DFT results

Formula & Space group & Theory & Cell length a [Å] & Cell parameter along the b axis [Å] & Lattice parameter c [Å] \\
\hline
Ge3SiC4 & Pm & r²SCAN & 4.643 & 2.869 & 7.331 \\